DFT results

C<sub>18</sub>H<sub>18</sub>N<sub>2</sub>O<sub>6</sub> (space group P-1) by r2SCAN+rVV10 => nitrogen electric field gradient (V<sub>zz</sub>) -7.96 ×10²¹ V/m², η of the EFG at N 0.28, N quadrupolar coupling magnitude 3.93 MHz, N NQR frequency ν<sub>NQR</sub> (highest line) 3.23 MHz
Pd6Bi2Te (space group Immm) by r²SCAN => number of electrons in occupied 4d states per Pd atom 9.3, palladium 4d band centre (filled states only, Fermi level at zero) -2.92 eV, number of electrons in occupied 6s states per Bi atom 1.7, bismuth 6s band centre (filled states only, Fermi level at zero) -11.47 eV, number of electrons in occupied 6p states per Bi atom 3.1, bismuth 6p band centre (filled states only, Fermi level at zero) -3.84 eV
Ge2 Ir1 Ru1 Yb1 (space group I-4m2) by r²SCAN => μ_0M_s 0.029 T, spin polarization P at the Fermi energy -54 %
Ac1 K2 Sb1 Te4 (space group P2/m) by r2SCAN+rVV10 shifted to the HSE06 gap => refractive index (589 nm, nearly ⊥ ab plane) 3.23, principal refractive index at 589 nm (5° from a) 3.81, refractive index along the b axis at 589 nm 4.22
GaAlP2 (space group I-42d) by r²SCAN => effective mass of holes in the a–b plane 0.51 m0, hole eff. mass (c direction) 0.51 m0
Al2 Ga1 Pt5 (space group Pbam) by r²SCAN => L* value 82, a* -1, CIE 1976 b* coordinate 5, CIELAB chroma C* 5
BaLaMg2 (space group Pmm2) by r²SCAN => D(E<sub>F</sub>) 0.79 per eV per atom
Ir1 Ni2 Sn4 (space group R-3m) by r²SCAN => D(E<sub>F</sub>) 0.37 per eV per atom
CaPtGaSn (space group Cmc21) by r²SCAN (remark: metallic, and in good metals electrons carry most of the heat) => B/G ratio 1.78, v<sub>l</sub> 3.92 km/s, transverse speed of sound 2.22 km/s, average acoustic velocity 2.47 km/s, Θ<sub>D</sub> 267 K, lower limit of lattice thermal conductivity 0.61 W/(m K)
Au3 Cs1 F12 Na4 (space group Im-3) by r²SCAN => formation energy from the elements -2.1 eV per atom
Cl6 Li2 Pb1 Sn1 (space group R3) by r2SCAN+rVV10 => lead electric field gradient (V<sub>zz</sub>) -7.10 ×10²¹ V/m², η of the EFG at Pb 0.00, tin electric field gradient (V<sub>zz</sub>) -6.62 ×10²¹ V/m², η of the EFG at Sn 0.00
F8 Na3 Nb1 (space group C2/c) by r²SCAN => formation energy from the elements -3.3 eV per atom
NaLa(SO<sub>4</sub>)<sub>2</sub> (sodium lanthanum double sulfate) (space group P-1) by r²SCAN => 11 component of the elastic stiffness tensor in Voigt notation 163 GPa, 12 component of the elastic stiffness tensor in Voigt notation 41.8 GPa, 13 component of the elastic stiffness tensor in Voigt notation 39.8 GPa, 22 component of the elastic stiffness tensor in Voigt notation 104 GPa, 23 component of the elastic stiffness tensor in Voigt notation 42.2 GPa, 33 component of the elastic stiffness tensor in Voigt notation 114 GPa
MgAl4O7 (space group C2/c) by r²SCAN => compression modulus 141 GPa
Ca2Pd3Sn2 (space group R3m) by r²SCAN => Pd–Sn nearest-neighbor distance 2.78 Å, Ca–Pd nearest-neighbor distance 2.83 Å
marcasite-type copper diselenide by r²SCAN => Cu 3d PDOS at E<sub>F</sub> (states/eV/Cu atom) 0.38, Se 4p PDOS at E<sub>F</sub> (states/eV/Se atom) 0.48